2H-niobium diselenide, (0001) plane strained biaxially by +4.5% / rVV10 / lowest optical phonon at the zone centre (negative if imaginary): 14.93 cm⁻¹
orthorhombic LaSn (space group Cmcm) / GGA-PBEsol / lowest optical phonon at the zone centre (negative if imaginary): 73.46 cm⁻¹ / electron-phonon coupling constant λ: 0.309 / electrons' mean free path at 300 K: 4.966 nm
rhombohedral Hf2TiN2 (space group R3m) / GGA-PBEsol / lowest optical phonon at the zone centre (negative if imaginary): 63.50 cm⁻¹
infinite-layer SrCuO2 (space group P4/mmm) / r²SCAN / lowest optical phonon at the zone centre (negative if imaginary): 154.1 cm⁻¹
rhombohedral Ga3Al2P4Bi (space group R3m) / MACE-MPA-0 (machine-learned potential) / lowest optical phonon at the zone centre (negative if imaginary): 34.85 cm⁻¹
cubic EuAg5 (space group F-43m) / HSE / lowest optical phonon at the zone centre (negative if imaginary): 49.29 cm⁻¹
tetragonal Zr2NbAu (space group P4/mmm) / GGA-PBEsol / lowest optical phonon at the zone centre (negative if imaginary): 103.6 cm⁻¹
scheelite-type lead(II) tungstate / PET-OMat-S (machine-learned potential) / lowest optical phonon at the zone centre (negative if imaginary): 51.74 cm⁻¹
LiHTe (space group P21/m) / MACE-MPA-0 (machine-learned potential) (remark: doubtful: it relaxed to a cell whose proportions differ from the given one's by over 8%) / lowest optical phonon at the zone centre (negative if imaginary): -119.4 cm⁻¹
orthorhombic CaAg2GeS4 (space group I222), +0.75% [100] uniaxial strain / GGA-PBEsol / lowest optical phonon at the zone centre (negative if imaginary): 48.83 cm⁻¹
tetragonal YZrPt (space group P4/nmm) / GGA-PBEsol / lowest optical phonon at the zone centre (negative if imaginary): 63.14 cm⁻¹
tetragonal Tl2HgSiSe4 (space group I-42m), pressure: 0.5 GPa / GGA-PBEsol / lowest optical phonon at the zone centre (negative if imaginary): 24.65 cm⁻¹
MgTiCuZn (space group F-43m) / PET-MAD-S 1.6 (machine-learned potential) / lowest optical phonon at the zone centre (negative if imaginary): 111.0 cm⁻¹
triclinic Mg2Zn3CdS2Se4 (space group P1) / GGA-PBEsol / lowest optical phonon at the zone centre (negative if imaginary): 49.53 cm⁻¹
tetragonal CuNb2Sb3 (space group P-4m2), uniaxial [001] strain of +1.5%, laterally clamped / r²SCAN / lowest optical phonon at the zone centre (negative if imaginary): 88.16 cm⁻¹
α-ThSi2-type lanthanum digermanide, +1% [001] uniaxial strain / r²SCAN / lowest optical phonon at the zone centre (negative if imaginary): 59.18 cm⁻¹
orthorhombic Hf3Zr (space group Cmmm) / GGA-PBEsol / lowest optical phonon at the zone centre (negative if imaginary): 52.40 cm⁻¹ / electron-phonon coupling constant λ: 1.112 / electrons' mean free path at 300 K: 2.179 nm
argutite (germanium oxide), shear strain of +4.5% between the [001] and [100] directions / MACE-MPA-0 (machine-learned potential) / lowest optical phonon at the zone centre (negative if imaginary): 158.0 cm⁻¹
Hf3Pt2SSe9 (space group P3m1), +0.5% uniaxial strain along [1-100] / r²SCAN+rVV10 / lowest optical phonon at the zone centre (negative if imaginary): 12.61 cm⁻¹
monoclinic MgCd2ZnSe4 (space group Pm), pressure: 1 GPa / r²SCAN / lowest optical phonon at the zone centre (negative if imaginary): 31.95 cm⁻¹ / mean electronic relative permittivity: 5.713 / long-wavelength refractive index (mean over directions): 2.390
rhombohedral Zr2Ir3Al2 (space group R-3m), lattice parameters set to Zr2Ir3In2 values / GGA-PBEsol / lowest optical phonon at the zone centre (negative if imaginary): 71.61 cm⁻¹
tetragonal Ba2IrAuN (space group P4/mmm) / HSE / lowest optical phonon at the zone centre (negative if imaginary): 33.90 cm⁻¹
Y2Se3 (space group Fddd), on the lattice of Y2S3 / MACE-MPA-0 (machine-learned potential) / lowest optical phonon at the zone centre (negative if imaginary): 42.43 cm⁻¹
orthorhombic In4GaAsSb4 (space group Imm2), (001) plane strained biaxially by +2.4% / GGA-PBEsol / lowest optical phonon at the zone centre (negative if imaginary): 34.41 cm⁻¹